DFT results

Ga5AlN6 (P3m1), +1.6% biaxial strain in the (0001) plane | PET-OMAD-S (machine-learned potential) | energy relative to the unstrained cell 7.403 meV/atom | mean in-plane stress, positive in tension 6.372 GPa
Y3TaO7 (Cmcm), +1% biaxial strain in the (001) plane | PET-OMat-S (machine-learned potential) | energy relative to the unstrained cell 2.331 meV/atom | mean in-plane stress, positive in tension 2.738 GPa
Sr2NbTiO6 (P4/mmm), +3% biaxial strain in the (110) plane | PET-OMAD-S (machine-learned potential) | energy relative to the unstrained cell 21.54 meV/atom | mean in-plane stress, positive in tension 8.836 GPa
InGaN2 (Pmn21), -1% biaxial strain in the (001) plane | GFN1-xTB (tight binding) | energy relative to the unstrained cell 1.617 meV/atom | mean in-plane stress, positive in tension -1.778 GPa
monoclinic IrCoGeSi (P2<sub>1</sub>, monoclinic), ε_[100] = +1.5%, uniaxial | PET-OMat-S (machine-learned potential) | energy relative to the unstrained cell 1.037 meV/atom | uniaxial stress, positive in tension 1.620 GPa
orthorhombic ordered Ba<sub>0.5</sub>Sr<sub>0.5</sub>ZrO<sub>3</sub> (Amm2, orthorhombic), (100) biaxial strain, ε = +2.4% | MACE-MPA-0 (machine-learned potential) | energy relative to the unstrained cell 14.36 meV/atom | mean in-plane stress, positive in tension 5.721 GPa
rock-salt HfN (Fm-3m), -1.5% biaxial strain in the (001) plane, other dimensions held | PET-OMat-S (machine-learned potential) | energy relative to the unstrained cell 10.99 meV/atom | mean in-plane stress, positive in tension -10.55 GPa
Ca2SrTi3O9 (Amm2), -4.5% uniaxial strain along [100] | PET-MAD-S 1.6 (machine-learned potential) | energy relative to the unstrained cell 18.54 meV/atom | uniaxial stress, positive in tension -10.78 GPa
hexagonal Nb<sub>6</sub>AlSiC<sub>4</sub> (P-6m2, hexagonal), strained +1.5% in shear between [11-20] and [1-100] | PET-MAD-S 1.6 (machine-learned potential) | energy relative to the unstrained cell 0.868 meV/atom | shear stress 1.465 GPa
monoclinic TaNbO<sub>5</sub> (Pm, monoclinic), (001) biaxial strain, ε = +1.6% | PBEsol | energy relative to the unstrained cell 10.09 meV/atom | mean in-plane stress, positive in tension 7.289 GPa
MnFe2Ni9 (P-3m1), +1.5% biaxial strain in the (0001) plane, other dimensions held | SevenNet-0 (machine-learned potential) | energy relative to the unstrained cell 6.541 meV/atom | mean in-plane stress, positive in tension 6.042 GPa
trigonal ordered W<sub>0.5</sub>Mo<sub>0.5</sub>SeTe (P3m1, trigonal), ε_[1-100] = -0.8%, uniaxial | MACE-MPA-0+D3(BJ) (machine-learned potential) | energy relative to the unstrained cell 0.588 meV/atom | uniaxial stress, positive in tension -1.040 GPa